Task: estimate the r2SCAN-D4/SMD//B3LYP-D4 result for H2O2-mediated Al–O bond scission in the Al2O3 model cluster Al(OH)2(H2O)-OAl(OH)2(H2O) in water without cleavage of the etchant's O–O bond (3 additional explicit H₂O, etchant at 1 mol L⁻¹, path starting with binding of the new group at the metal center) (remark: this method missed its lab check; the change with temperature is unreliable; the metal has fewer neighbors than in many solids, so may react far more easily than its film; the metal may hold too few waters; ωB97M-V's barriers on metals are below measured ones; forms with a further bridge, which can be much lower, were left out).
Answer: log10 of the Eyring rate constant per bond (s⁻¹) at 80 °C and 1 M etchant 5.5

Q: What does PBE0-D3(BJ)/SMD//B3LYP-D4 give for the Si(GeH3)2(OH)-H + H2O2 reaction (aqueous Si-H oxidation, cluster model of SiGe) (3 extra explicit H2O, [etchant] = 1 M, multistep oxidation pathway) (remark: this method missed its lab check; the change with temperature is unreliable)?
A: The log10 of the Eyring rate constant per bond (s⁻¹) at 80 °C and 1 M etchant is -4.0.

Task: estimate the r2SCAN-D4/SMD//B3LYP-D4 result for the aqueous reaction of the OH⁻ ion with Hf(OH)3–OSi(OH)3 (a molecular model of hafnium silicate) to cleave the Hf–O linkage (3 additional explicit water molecules, 1 M etchant, hydrolysis) (remark: this method missed its lab check; the change with temperature is unreliable; the metal has fewer neighbors than in many solids, so may react far more easily than its film; the metal may hold too few waters; ωB97M-V's barriers on metals are below measured ones; forms with a further bridge, which can be much lower, were left out).
Answer: log10 of the Eyring rate constant per bond (s⁻¹) at 80 °C and 1 M etchant 5.7

Q: What does PBE0-D3(BJ)/SMD//B3LYP-D4 give for the breaking of the Si–H bond in SiHF2-H by aqueous OH⁻ (3 extra explicit H2O, [etchant] = 1 M, associative pathway) (remark: this method missed its lab check; the change with temperature is unreliable; another path, with a much lower barrier, may be taken instead)?
A: The log10 of the Eyring rate constant per bond (s⁻¹) at 80 °C and 1 M etchant is 2.1.

Task: estimate the PBE0-D3(BJ)/SMD//B3LYP-D4 result for the aqueous cleavage of the Ge-Si bond of GeH2(SiH3)-SiH3 (a cluster model of SiGe) by F⁻ (3 further explicit waters, etchant at 1 mol/L, direct path with no adduct) (remark: this method missed its lab check; the change with temperature is unreliable; ωB97M-V's barriers for Ge and SiGe are far above those from measured etch rates).
Answer: log10 of the Eyring rate constant per bond (s⁻¹) at 80 °C and 1 M etchant -14.3

Q: What does r2SCAN-D4/SMD//B3LYP-D4 give for the aqueous cleavage of the Al-O bond of Al(OH)F(H2O)-OAl(OH)2(H2O) (a cluster model of Al2O3) by OH⁻ (3 further explicit waters, etchant at 1 mol/L, hydrolysis) (remark: this method missed its lab check; the change with temperature is unreliable; the metal has fewer neighbors than in many solids, so may react far more easily than its film; the metal may hold too few waters; ωB97M-V's barriers on metals are below measured ones; forms with a further bridge, which can be much lower, were left out)?
A: The log10 of the Eyring rate constant per bond (s⁻¹) at 80 °C and 1 M etchant is 8.4.

Q: What does r2SCAN-D4/SMD//B3LYP-D4 give for the H2SO4-assisted Si-O hydrolysis step in aqueous etching of SiO2 (modeled by the Si(OSiH3)2(OH)-OSiH3 cluster) (3 more waters included explicitly, 1 mol dm⁻³ etchant with its components already associated, proceeds associatively) (remark: this method missed its lab check; the change with temperature is unreliable)?
A: The log10 of the pseudo-first-order Eyring rate constant per bond in s⁻¹ at 80 °C and 1 mol/L preassociated etchant is 0.3 and the log10 of the pseudo-first-order Eyring rate constant per bond in s⁻¹ at 160 °C and 1 mol/L preassociated etchant is 0.7.

Task: estimate the ωB97M-V/C-PCM//B3LYP-D4 result for the aqueous cleavage of the Si-Si bond of Si(OH)3-SiH2BH3⁻ (a cluster model of boron-doped silicon) by HF (3 further explicit waters, etchant at 1 mol/L, associative path) (remark: this method missed its lab check; the change with temperature is unreliable).
Answer: log10 of the Eyring rate constant per bond (s⁻¹) at 80 °C and 1 M etchant -15.3

Q: What does LC-ωPBE-D3(BJ)/SMD//B3LYP-D4 give for Si–N bond cleavage by aqueous HF2⁻ in the silicon nitride cluster model Si(OH)3-NHSiH3 (3 extra explicit H2O, [etchant] = 1 M, associative pathway) (remark: this method missed its lab check; the change with temperature is unreliable; ωB97M-V's Si-N barriers are far below those from measured etch rates)?
A: The log10 of the Eyring rate constant per bond (s⁻¹) at 80 °C and 1 M etchant is 2.3.

Task: estimate the r2SCAN-D4/SMD//B3LYP-D4 result for oxidation by aqueous peracetic acid (PAA) of the Ge–Ge bond in germanium modeled as a Ge(GeH3)2F–GeH3 cluster (3 additional explicit water molecules, 1 M etchant, single-step oxidation) (remark: this method missed its lab check; the change with temperature is unreliable; ωB97M-V's barriers for Ge and SiGe are far above those from measured etch rates).
Answer: log10 of the Eyring rate constant per bond (s⁻¹) at 80 °C and 1 M etchant -0.1

Q: What does LC-ωPBE-D3(BJ)/SMD//B3LYP-D4 give for aqueous In-Sb scission with H3PO4 as the etching species (InCl2(H2O)-SbH2 cluster for InSb) (3 additional explicit H₂O, etchant at 1 mol L⁻¹, path starting with binding of the new group at the metal center) (remark: this method missed its lab check; the change with temperature is unreliable; the metal has fewer neighbors than in many solids, so may react far more easily than its film; the metal may hold too few waters; ωB97M-V's barriers on metals are below measured ones)?
A: The log10 of the Eyring rate constant per bond (s⁻¹) at 80 °C and 1 M etchant is 0.2 and the log10 of the Eyring rate constant per bond (s⁻¹) at 160 °C and 1 M etchant is 0.6.

Task: estimate the LC-ωPBE-D3(BJ)/SMD//B3LYP-D4 result for the breaking of the silicon–oxygen bond of Si(OSiH3)3-OH, a cluster mimicking SiO2, by the F⁻ anion with the NH4⁺ cation in water (3 more waters included explicitly, 1 mol dm⁻³ etchant with its components already associated, proceeds associatively) (remark: this method missed its lab check; the change with temperature is unreliable).
Answer: log10 of the pseudo-first-order Eyring rate constant per bond in s⁻¹ at 80 °C and 1 mol/L preassociated etchant 0.1